Simulation summary

amorphous InGaZnO4 of low density (4.75 g/cm³), In atom (bonded to 5 O at 2.05 to 2.37 Å), defect-free, quenched sample 2 | r2SCAN with semicore states (remark: such values missed their lab check, which had only other elements; a learned potential made the glass) | indium-115 quadrupolar coupling C_Q: 130 MHz
amorphous In-Ga-Zn oxide (In:Ga:Zn = 4:1:1), In atom (bonded to 6 O at 2.06 to 2.52 Å), defect-free, quenched sample 2 | LAK on r2SCAN geometries (remark: such values missed their lab check, which had only other elements; a learned potential made the glass; the sign means little, as η is near 1) | indium-115 quadrupolar coupling C_Q: 313 MHz
In2O3 in the amorphous phase, In atom (bonded to 5 O and 1 H; to 6 O without the defect; 1.96 Å from the defect) at an O vacancy holding one H (charge -1; as H on metal; the missing O was bonded to 3 In; nearest metals In at 1.4 Å, In at 1.9 Å, In at 2.3 Å, In at 3.1 Å and In at 3.8 Å) | r²SCAN (remark: such values missed their lab check, which had only other elements; a learned potential made the glass; metals trap two of the electrons, and in HSE06 such forms are almost never as stable as charge +1) | indium-115 quadrupolar coupling C_Q: 293 MHz | ηQ: 0.38
amorphous In-Ga-Zn oxide (In:Ga:Zn = 2:1:1), In atom (bonded to 6 O at 2.13 to 2.47 Å), defect-free, quenched sample 7 | r²SCAN (remark: such values missed their lab check, which had only other elements; a learned potential made the glass) | indium-115 quadrupolar coupling C_Q: -177 MHz | ηQ: 0.27
amorphous In-Ga-Zn oxide (In:Ga:Zn = 2:1:2), In atom (bonded to 6 O; 2.76 Å from the defect) at interstitial H (charge +1; as a hydroxyl; nearest metals Ga at 2.3 Å, Ga at 2.3 Å, Zn at 2.7 Å, In at 2.8 Å and Zn at 3.0 Å) | LAK on r2SCAN geometries (remark: such values missed their lab check, which had only other elements; a learned potential made the glass) | indium-115 quadrupolar coupling C_Q: -78 MHz
amorphous ternary oxide containing indium and gallium in a mole ratio of 3 to 1, In atom (bonded to 6 O at 2.10 to 2.34 Å), defect-free, quenched sample 3 | HSE06 on r2SCAN geometries (remark: such values missed their lab check, which had only other elements; a learned potential made the glass) | indium-115 quadrupolar coupling C_Q: -217 MHz
amorphous In-Ga-Zn oxide (In:Ga:Zn = 1:3:2), In atom (bonded to 5 O at 2.06 to 2.36 Å), defect-free, quenched sample 4 | r2SCAN with semicore states (remark: such values missed their lab check, which had only other elements; a learned potential made the glass) | indium-115 quadrupolar coupling C_Q: -302 MHz
a-In–Ga–Zn–O with cation ratio In:Ga:Zn = 4:2:3, In atom (bonded to 4 O and 1 H; to 5 O without the defect; 2.09 Å from the defect) at an O vacancy holding two H (charge 0; as two H on metals; the missing O was bonded to 2 In and 2 Ga; nearest metals Ga at 1.7 Å, Ga at 2.2 Å, In at 2.4 Å, In at 2.4 Å and Zn at 3.6 Å) | LAK on r2SCAN geometries (remark: such values missed their lab check, which had only other elements; a learned potential made the glass) | indium-115 quadrupolar coupling C_Q: -71 MHz
amorphous In-Ga-Zn oxide (In:Ga:Zn = 3:1:2), In atom (bonded to 5 O and 1 H; to 6 O without the defect; 1.90 Å from the defect) at interstitial H (charge -1; as H on metal; nearest metals Ga at 1.7 Å, In at 1.9 Å, Zn at 2.2 Å, Ga at 3.0 Å and In at 3.4 Å) | r²SCAN (remark: such values missed their lab check, which had only other elements; a learned potential made the glass; the structure isn't a minimum in HSE06; usually not the lowest form at this charge) | indium-115 quadrupolar coupling C_Q: 156 MHz | ηQ: 0.74
a-In–Ga–Zn–O with cation ratio In:Ga:Zn = 5:1:6, In atom (with a share of the trapped electrons; neighbours O at 2.08, 2.12 and 2.17 Å; nearest metal Zn at 2.58 Å; 1.5 Å from the defect) at an O vacancy (charge 0; the missing O was bonded to 1 In and 3 Zn; nearest metals In at 1.5 Å, Zn at 1.8 Å, Zn at 1.9 Å, Zn at 2.6 Å and Zn at 3.0 Å) | r²SCAN (remark: such values missed their lab check, which had only other elements; a learned potential made the glass) | indium-115 quadrupolar coupling C_Q: -227 MHz | ηQ: 0.59
amorphous In-Zn oxide (In:Zn = 1:1), In atom (bonded to 5 O and 1 H; to 6 O without the defect; 1.98 Å from the defect) at an O vacancy holding one H (charge +1; as H on metal; the missing O was bonded to 3 In and 1 Zn; nearest metals Zn at 1.9 Å, In at 2.2 Å, In at 2.6 Å, In at 2.7 Å and Zn at 2.7 Å) | LAK on r2SCAN geometries (remark: such values missed their lab check, which had only other elements; a learned potential made the glass) | indium-115 quadrupolar coupling C_Q: -115 MHz
a-In–Ga–Zn–O with cation ratio In:Ga:Zn = 5:1:3, In atom (bonded to 6 O; 3.51 Å from the defect) at interstitial H (charge +1; as a hydroxyl; nearest metals In at 2.5 Å, In at 2.7 Å, Zn at 2.8 Å, In at 2.9 Å and In at 3.0 Å) | LAK on r2SCAN geometries (remark: such values missed their lab check, which had only other elements; a learned potential made the glass) | indium-115 quadrupolar coupling C_Q: -174 MHz
amorphous In-Ga-Zn oxide (In:Ga:Zn = 10:1:1), In atom (bonded to 6 O at 2.18 to 2.30 Å), defect-free, quenched sample 4 | HSE06 on r2SCAN geometries (remark: such values missed their lab check, which had only other elements; a learned potential made the glass) | indium-115 quadrupolar coupling C_Q: 200 MHz
a-In–Ga–Zn–O with cation ratio In:Ga:Zn = 3:1:1, In atom (bonded to 6 O; to 7 O without the defect; 3.85 Å from the defect) at an O vacancy (charge +2; the missing O was bonded to 2 In and 1 Ga; nearest metals Ga at 1.9 Å, In at 2.2 Å, In at 2.2 Å, In at 3.4 Å and In at 3.8 Å) | r²SCAN (remark: such values missed their lab check, which had only other elements; a learned potential made the glass; includes a lasting rearrangement of the glass) | indium-115 quadrupolar coupling C_Q: -357 MHz | ηQ: 0.70